{"formula": "hexagonal Mo₂TiWS₈", "sg": "P6̄m2, No. 187", "xc": "GFN1-xTB (tight binding)", "remark": "doubtful: it relaxed to a cell whose proportions differ from the given one's by over 8%", "computed VBM–CBM gap [eV]": 0.15}